DFT results

crystal & space group & case & theory & remark & result \\
\hline
am-InGaZnO4 & - & Ga atom (neighbours O at 1.86, 1.87, 1.92 and 1.93 Å; nearest metal Zn at 2.98 Å; 2.33 Å from the defect) at an O vacancy (charge +2; the missing O was bonded to 2 Ga and 1 Zn; nearest metals Ga at 2.3 Å, Zn at 2.6 Å, Ga at 3.0 Å, Ga at 3.4 Å and Zn at 3.4 Å) & HSE06 on r2SCAN geometries & such values missed their lab check; a learned potential made the glass & ⁷¹Ga QCC (C_Q) 53.3 MHz; EFG asymmetry parameter η 0.29 \\
a 6-atom Al cluster on monolayer WS2 & - & lowest heaped or upright form & r2SCAN+rVV10 & - & shortest intracluster Al–Al distance 2.55 angstrom; shortest bond length to surface S 2.70 angstrom; net atomic charge summed over the cluster, Bader method 1.23 e; m_s of the cluster (Hirshfeld, net) 0.0 μ_B; cluster/support interaction energy with the isolated cluster kept at its adsorbed geometry (positive for attraction) 1.45 eV \\
RuAl & Pm-3m & in shear on (123) along [11-1], other stresses relaxed & r²SCAN & run without spin, though a magnetic state lies lower at the highest stress & effective elastic constant of the slowest sound wave at shear strain γ = 14% 68.9 GPa; effective elastic constant of the slowest sound wave at shear strain γ = 17.5% 53.7 GPa \\
amorphous In-Ga-Zn oxide (In:Ga:Zn = 1:1:2) & - & Zn atom (bonded to 5 O; 3.46 Å from the defect) at interstitial H (charge +1; as a hydroxyl; nearest metals Zn at 2.5 Å, Zn at 2.6 Å, Zn at 2.6 Å, Zn at 2.9 Å and Zn at 3.0 Å) & r²SCAN & such values missed their lab check; a learned potential made the glass; includes a lasting rearrangement of the glass & C_Q(⁶⁷Zn) 17.9 MHz; EFG asymmetry parameter η 0.46 \\
bare (0001) face of ruthenium & - & reaction RuO4 → RuO3* + O* at a full inhibitor layer of iodoethane (bound by EtI → C2H4* + I* + ½ H2; 2.5 per nm²), 1.57 nm² supercell, gas pressure 10 Pa & transition-state theory on rev-vdW-DF2//r2SCAN+rVV10 & not checked against measurements; from a constrained structure, not a true saddle; its electronic state is in doubt; the inhibitors move aside, over an unknown barrier; with estimated vibrations & log10 of the site-normalized net reaction rate in s⁻¹ at 150 °C, with competing channels neglected 4.3; log10 of the site-normalized net reaction rate in s⁻¹ at 250 °C, with competing channels neglected 4.3; log10 of the site-normalized net reaction rate in s⁻¹ at 350 °C, with competing channels neglected 4.2 \\
a-InZnO (In:Zn = 1:3) & - & Zn atom (neighbours O at 2.00, 2.01, 2.01 and 2.08 Å; H at 2.13 Å; nearest metal Zn at 2.91 Å; 2.13 Å from the defect) at interstitial H (charge 0; as H on metal; nearest metals Zn at 1.7 Å, Zn at 2.1 Å, Zn at 2.5 Å, Zn at 2.8 Å and Zn at 3.1 Å) & r²SCAN & a learned potential made the glass; the structure isn't a minimum in HSE06; the isotropic part lacks core polarization; this form is never the stable one in HSE06 & isotropic ⁶⁷Zn hyperfine coupling constant -17.7 MHz; smallest-magnitude ⁶⁷Zn A-tensor principal component -12.7 MHz; intermediate-magnitude principal value of the ⁶⁷Zn hyperfine tensor -18.7 MHz; largest-magnitude principal value of the ⁶⁷Zn hyperfine tensor -21.6 MHz \\
amorphous SiOCN with 11% H (modelled as Si40O40N18C10H14) & - & one HCl molecule, at one cell's bottleneck, centred 1.96 Å from the nearest atom of the undisturbed glass, closest contact H to O 2.07 Å & PBE0-D3(BJ) on r2SCAN+rVV10 geometries & not checked against measurements; the glass is a bond-switching model; for the intact gas, which may also react with the glass & permeation energy barrier ΔE_perm (top of the easiest pathway through the glass, with the free gas as zero) 0.11 eV; diffusion activation energy E_D (maximum along the most favourable pathway through the glass, measured from the most stable site) 0.72 eV \\
α-silicon nitride & - & interstitial C (C(i)) & r2SCAN with HSE06 band edges & a lower state may be missing & ZPL for capture of a valence-band hole (initial charge state -2) 3.22 eV; Franck-Condon shift d_FC for capture of a hole by a center of charge -2 1.36 eV; photoluminescence linewidth at 300 K for recombination of a valence-band hole with the defect in charge state -2 0.74 eV \\
gas-phase reaction La(NEt2)3 + NH3 → La(NH2)(NEt2)2 + HNEt2 & - & - & ωB97M-V//PBE0-D3(BJ) & not checked against measurements & molar enthalpy of reaction, Δ_rH_m, at 298 K 4.0 kJ mol⁻¹; Gibbs free energy of reaction at 298 K and 1 bar -10 kJ mol⁻¹; Gibbs free energy of reaction at 500 K and 1 bar -21 kJ mol⁻¹; Gibbs free energy of reaction at 700 K and 1 bar -33 kJ mol⁻¹ \\
one added water molecule (whole or as two hydroxyls) in amorphous Ga-Zn oxide (Ga:Zn = 1:5) & - & mean over sites beside voids, Fermi level at the conduction band minimum, against water vapour & r²SCAN & a learned potential made the glass; not checked against measurements, and a related check on crystals missed; without dispersion & formation energy (charge 0, as two hydroxyls) -1.57 eV; formation energy (charge 0, as a whole molecule) -0.88 eV \\
a-Al2O3 slab with 7.2 surface OH per nm² & - & reaction O-[C4H12NSi]* + Hf(NMe2)4 → O-Hf(NMe2)3* + [C4H12NSi]NMe2 (Hf(NMe2)4 = tetrakis(dimethylamido)hafnium) at a full inhibitor layer of bis(dimethylamino)dimethylsilane (bound by SiMe2(NMe2)2 + H* → SiC4H12N* + C2H7N; 1.8 per nm²), less one molecule per cell,, 1.11 nm² supercell, gas pressure 10 Pa & transition-state theory on ωB97M-V//r2SCAN+rVV10 & not checked against measurements; crowded by its periodic images; from a constrained structure, not a true saddle; one patch of a glass that a learned potential made; the slab has a lower form; with estimated vibrations & log10 of the rate constant from the adsorbed state in s⁻¹ at 250 °C -0.4 \\
water attack on cluster-modeled SiBN (B(OH)2-NHSiH3) with B-N bond rupture in aqueous solution & - & associative mechanism in pure water, 3 extra explicit H2O, alternative to the lowest-energy path found & r2SCAN-D4/SMD//B3LYP-D4 & this method missed its lab check & Gibbs free energy barrier at 25 °C (largest rise from the reactants or any preceding minimum) 70.1 kJ mol⁻¹ \\